First-principles data

According to PBE0-D3(BJ), the gas-phase reaction Al(CH3)2Cp → Al(CH3) + cyclo[CH(CH3)CHCHCHCH] (remark: not checked against measurements) has a Δ$_{r}$H(298 K) of 237.2 kJ/mol and an entropy change on reaction at a temperature of 298 K and a pressure of 1 bar of 138 J/(mol K).
According to transition-state theory with Eckart tunneling on ωB97M-V//ωB97X-D3(BJ), the gas-phase reaction HfCpCl3 + Si(OH)(NH2)3 → Hf(OSi(NH2)3)CpCl2 + HCl (second reactant: a molecular model of a silanol on nitride; surface modeled: silicon nitride) (remark: not checked against measurements; another of the model's groups binds in the highest saddle, which may lie too low; overstated, as the saddle lies below the reactants) has a log₁₀ reaction probability per collision (100 °C, high-pressure limit) of -4.0, a log₁₀ reaction probability per collision (200 °C, high-pressure limit) of -5.0, a log₁₀ reaction probability per collision (300 °C, high-pressure limit) of -5.6 and a log₁₀ reaction probability per collision (400 °C, high-pressure limit) of -6.0.
According to PBE0-D3(BJ)//ωB97X-D3(BJ), the gas-phase ion-pair formation e⁻ + Ta(NtBu)H3 → TaH3⁻ + NtBu⁺ (rearranged) + e⁻ (remark: not checked against measurements) has a thermochemical threshold at 0 K of 11.46 eV.
At the B2GP-PLYP-D3(BJ)//ωB97X-D3(BJ) level, the gas-phase dissociative electron attachment e⁻ + GaMeI2 → GaMeI⁻ + I (remark: not checked against measurements) shows a thermochemical threshold at 0 K of 1.09 eV.
At the r²SCAN level, a Zn atom (neighbours O at 1.88, 1.92 and 1.97 Å; nearest metal In at 3.00 Å; 2.42 Å from the defect) at an O vacancy (charge +1; the missing O was bonded to 1 In and 2 Zn; nearest metals Zn at 1.9 Å, In at 2.0 Å, Zn at 2.4 Å, Zn at 2.8 Å and In at 3.4 Å) in amorphous multicomponent oxide with In, Ga and Zn cations in a mole ratio of 1:1:2 (remark: a learned potential made the glass; this form is never the stable one in HSE06) shows a local s spin magnetization inside the PAW sphere of 0.005 electrons, a p-orbital spin population in the atom's PAW sphere of 0.007 electrons and a d-orbital spin population in the atom's PAW sphere of 0.008 electrons.
According to optB88-vdW on rev-vdW-DF2 geometries, an ordered monolayer of the thiol C12H23F3S (R-SH → RS* + ½ H2, R = 12,12,12-trifluorododecyl) on clean W(110) (4.04 molecules per nm², 2 per cell) (remark: not checked against measurements) has a grafting energy per molecule from the vapour onto the ungrafted surface (favourable when negative) of -3.70 eV.
At the HSE level, the O-P pair ($\mathrm{O_{i}}$–$\mathrm{P_{Si}}$) in beta-silicon nitride (charge 0, spin 1/2, about Cs symmetry, nucleus: Si with 4 N at 1.73 to 1.75 Å, 3.34 Å from the atom with the most spin, mean of 2 alike) shows a N↑ − N↓ in the atom's Voronoi cell of 0.000 electrons.
According to B2GP-PLYP-D3(BJ)//ωB97X-D3(BJ), the gas-phase dissociative electron attachment e⁻ + Zr(O)H2 → ZrH2 + O⁻ (remark: not checked against measurements) has a thermochemical threshold at 0 K of 6.67 eV.
According to r²SCAN, the recoil ejection of SiCl from the surface of Si(111):H (1 H per top Si) after H → Cl exchange at 2.6 sites/nm² (kick along the outward normal to the group SiCl as a whole, which has 3 Si-Si bonds to the surface and whose Si lies 2.08 Å below the highest atom, 1.15 nm² cell at 0 K) (remark: Bader's method divides the host's own bonds unreliably) has a Bader effective charge of the struck silicon atom before momentum transfer of 0.45 e and an average QTAIM charge of the Si atoms directly bonded to it before the impulse of 0.01 e.
At the RPBE on rescaled r2SCAN geometries level, an unsupported (110) film with a thickness of 0.76 nm, made of copper in Fm-3m (6 atomic layers, with 5.5 Cl atoms/nm² adsorbed in an ordered layer on the top face, 300 K, current along [001]) (remark: not checked against measurements) shows a ballistic conductance divided by width (G$_{b}$/W) of 8.00 G₀/nm, an area-specific ballistic conductance G$_{bal}$/A of 0.796 ×10¹⁵ S/m², a (G$_{bal}$/A)/(G$_{bal}$/A)_bulk of 0.757, a CRTA conductivity divided by the bulk value at identical τ of 0.578 and a ballistic conductance normalized to the clean-film value in the same crystallographic direction of 0.813.
At the r2SCAN+rVV10 level, tetragonal (P42/nmc) Hf0.25Zr0.75O2 with uncompensated vacancies on 6.25% of the O sites (stress-free, one quasi-random Zr24Hf8O60 cell) shows a ρ of 7.165 g/cm^3 and an effective polar optical phonon frequency of 201 cm-1.
According to HSE, Ge_2O≡Ge dangling bond near the Ge(001)/GeO$_{2}$ interface (0.9 Å into the Ge from interface 1, total charge +1, reaction: Ge-H + H on an anion → bare Ge + H2) (remark: one path at one site in one model; the reactants have a lower arrangement; not checked against measurements) has an initial state (IS) energy with the noninteracting neutral dangling bond, H$_{2}$ gas molecule and Ge valence-band-edge hole as the reference of -0.51 eV.
According to GGA-PBEsol, NiHf$_{4}$P in P4/mcc (r2SCAN structure) has an average Fermi velocity of 2.98 ×10⁵ m/s.
At the RPBE ΔSCF on r2SCAN+rVV10 geometries level, a surface Al atom (bonded to 6 Ni and 4 Al, and to N of the adsorbate; 0.1 Å above the adsorbate-free surface's top heavy atom) beside intact adsorbed N2O on bare, unpassivated (110) NiAl (coverage 1.08 per nm²) (remark: its lab check passed, but had no case like this; its calibration, in a metal, may not carry over; at best metastable, as a reacted form is lower) shows a binding energy of the Al 2p3/2 photoemission line (zero at the Fermi level, calibrated using one measured line) of 72.72 eV.
According to ωB97M-V//ωB97X-D3(BJ), gaseous Zr(SiMe3)Cl2 (name: dichloro(trimethylsilyl)zirconium) (remark: not checked against measurements) has an adiabatic electron affinity (AEA) of 1.60 eV.
At the r2SCAN-D4//ωB97X-D3(BJ) level, the capture of a free electron by vapor-phase GeCl(NH$_{2}$) with dissociation to GeCl⁻ + NH$_{2}$ (remark: not checked against measurements) shows a thermochemical threshold at 0 K of 2.25 eV.
According to RPBE-D3//r2SCAN+rVV10, iPrCpH adsorbed on α-cristobalite SiO2(101) with 4.9 single silanols per nm² (coverage 0.61 per nm², intact) (remark: the same calculation in r2SCAN+rVV10 missed its lab check) has an E$_{slab}$+ads − E$_{slab}$ − E$_{ads}$,free of -0.74 eV.
At the ωB97X-D3(BJ) level, gaseous Mg(SH)2 (name: bis(sulfanyl)magnesium) shows a net Hirshfeld charge on the Mg atom of 0.61 e and a Hirshfeld charge q(SH) of each sulfanyl ligand of -0.31 e.
According to HSE06 on r2SCAN geometries, an In atom (bonded to 5 O; 2.87 Å from the defect) at interstitial H (charge +1; as a hydroxyl; nearest metals Ga at 2.4 Å, In at 2.6 Å, In at 2.9 Å, In at 2.9 Å and In at 3.1 Å) in amorphous multicomponent oxide with In, Ga and Zn cations in a mole ratio of 3:2:1 (remark: such values missed their lab check, which had only other elements; a learned potential made the glass; includes a lasting rearrangement of the glass) has a C_Q (e²qQ/h) of ¹¹⁵In of -302 MHz.
At the ωB97X-D3(BJ) level, gaseous LaCl2(NEtMe) (name: dichloro(ethylmethylamido)lanthanum) shows a net Hirshfeld charge on the La atom of 0.89 e, a Hirshfeld charge on each Cl atom of -0.36 e and a net charge on the NEtMe moiety from Hirshfeld population analysis of -0.17 e.
According to r2SCAN+rVV10, a wurtzite Al$_{0.67}$Sc$_{0.33}$N(0001) film sandwiched between two Pt(111) electrodes under short-circuit boundary conditions (8 cation planes thick, ordered alloy with zigzag chains of the rarer cation, fcc Pt strained to fit the film, abrupt single-domain model, with Al in place of all the outermost cations at its top interface, polarized toward the top interface) (remark: the same calculation in HSE06 missed its lab check) has an electron barrier Φ$_{e}$ at the interface with negative bound polarization charge of 1.74 eV, an E$_{C}$ − E$_{F}$ at the interface that the polarisation points towards of 1.92 eV, a Schottky barrier for holes Φ$_{Bp}$ (P away from the contact) of 1.50 eV and a hole Schottky barrier height with polarization pointing toward the interface of 1.32 eV.
At the r2SCAN ΔSCF on r2SCAN+rVV10 geometries level, a surface O atom (bonded to 3 Zn; accepting an H bond from O; 1.6 Å below the surface's top heavy atom; one of 4 alike) of hydroxylated wurtzite ZnO(10-10), with 3.0 terminal OH, 3.0 bridging OH and 3.0 H2O per nm² shows an O 1s BE (vs. E$_{vac}$, one-point calibration to experiment) of 534.72 eV, an O 1s BE shift from the substrate signal of -0.24 eV, an O 1s initial-state shift vs. the substrate line of -0.46 eV and a screening component of the substrate-referenced oxygen 1s binding-energy shift of 0.22 eV.
According to PBE0-D3(BJ)//ωB97X-D3(BJ), dissociative electron attachment to gas-phase Zr(OH)$_{2}$ forming OH⁻ and Zr(OH) (remark: not checked against measurements; a ground state's spin is unsure) has a thermochemical threshold at 0 K of 3.92 eV.
At the r2SCAN+rVV10 level, O-substituted wurtzite Al$_{0.75}$Sc$_{0.25}$N (anion-site fraction 6.25%) with compensating cation vacancies (cation-site fraction 2.08%) ((0001) film at +3% biaxial strain, one quasi-random Al35Sc12N45O3 cell) (remark: not checked against measurements) shows a longitudinal bulk acoustic wave velocity along the c axis, open circuit of 8.74 km/s.
At the scalar-relativistic PBE0 level, an isolated neutral Mo–Cd atom pair (lowest electronic state found, classical scattering by the repulsive part of the potential, by centre-of-mass energy) (remark: not checked against measurements) shows a momentum-transport cross section for collisions at 100 eV of 5.12 Å², a momentum-transport cross section for collisions at 300 eV of 3.20 Å², a momentum-transport cross section for collisions at 1000 eV of 1.83 Å² and a momentum-transport cross section for collisions at 3000 eV of 0.994 Å².
At the RPBE level, near-interface regular Zn–O bond, a-HfO$_{2}$ on a-InGaZn$_{4}$O$_{7}$ (0.2 Å into the amorphous HfO2 from interface 1, total charge 0, reaction: among the atoms of Zn-O + H2O, a step that breaks O-Hf and O-H and forms Ga-O, Zn-O, Zn-O, O-Hf and O-H) (remark: one path at one site in one model; not checked against measurements) shows an E$_{IS}$ relative to neutral site + H$_{2}$O(g) of 0.72 eV.
At the LAK on r2SCAN geometries level, an O atom (neighbours Ga at 1.88 Å (which has 3 O), Zn at 2.06 Å (4 O), Zn at 2.09 Å (4 O), In at 2.30 Å (5 O); 2.35 Å from the defect) at an O vacancy (charge +1; the missing O was bonded to 1 In, 1 Ga and 1 Zn; nearest metals Ga at 1.7 Å, In at 1.9 Å, Zn at 2.0 Å, Ga at 3.2 Å and Zn at 3.5 Å) in amorphous In-Ga-Zn oxide (In:Ga:Zn = 2:1:1) (remark: not checked against measurements; a learned potential made the glass; this form is never the stable one in HSE06) shows an isotropic component of the ¹⁷O hyperfine tensor of -67.9 MHz, a ¹⁷O hyperfine coupling A$_{xx}$ (smallest-magnitude principal value) of -55.2 MHz, a ¹⁷O HFC tensor principal value of intermediate magnitude of -55.6 MHz and a ¹⁷O HFC tensor principal value of greatest magnitude of -93.0 MHz.
At the r²SCAN level, P on Si's site in Si2N2O in Cmc21 (charge +1) (remark: such values missed their lab check) shows an O 1s E$_{B}$(defective) − E$_{B}$(pristine) in the initial-state picture for an atom 1.6 Å from the defect centre of 1.84 eV, a ΔE$_{B}$(N 1s) relative to the perfect crystal (initial state, mean of 3 atoms 1.6 Å from the defect centre) of 1.72 eV, a ΔE$_{B}$(N 1s) relative to the perfect crystal (initial state, mean of 2 atoms 3.2 Å from the defect centre) of 0.70 eV, an O 1s E$_{B}$(defective) − E$_{B}$(pristine) in the initial-state picture for an atom 3.3 Å from the defect centre of 0.70 eV and a N 1s E$_{B}$(defective) − E$_{B}$(pristine) in the initial-state picture for an atom 3.4 Å from the defect centre of 0.70 eV.
At the PBEsol on rescaled r2SCAN geometries level, an added oxygen atom in amorphous W$_{4}$N (in one cell, at the highest saddle of the easiest endless path, with nearby atoms W 1.93, W 1.95, W 2.16, W 2.19 Å away, without zero-point energy) (remark: not checked against measurements; for H in metallic glasses such barriers are mostly above the measured ones; a learned potential made the glass) shows an activation energy for permeation per atom relative to triplet O$_{2}$ gas of -0.66 eV and an activation energy for diffusion of 1.83 eV.
At the CCSD(T)//PBE0-D3(BJ) level, the gas-phase reaction Nb(CF3)Cl4 → NbCl4 + CF3 (remark: not checked against measurements) shows a ΔH$_{diss}$(298 K) of the bond of 144.5 kJ/mol.
At the PBEsol + Boltzmann transport level, V$_{3}$B$_{2}$ in P4/mbm (remark: the same calculation in r2SCAN missed its lab check) shows an EMFP at 295 K, ∥ a (ρλ product / phonon-limited resistivity) of 14.4 nm, an electron mean free path in the c direction at 295 K, as the ρλ product over the electron-phonon resistivity of 14.9 nm, a current-weighted electron MFP along a at 295 K of 16.1 nm and a current-weighted electron mean free path along the c axis at 295 K of 16.2 nm.
At the ωB97M-V//PBE0-D3(BJ) level, the gas-phase reaction Si(SiH3)Cl3 → Si(SiH3)Cl2 + Cl shows a ΔH$_{diss}$(298 K) of the bond of 453.7 kJ/mol, a Gibbs energy change on reaction at 298 K and 1 bar of 409 kJ/mol, a Gibbs energy change on reaction at 500 K and 1 bar of 378 kJ/mol and a Gibbs energy change on reaction at 700 K and 1 bar of 347 kJ/mol.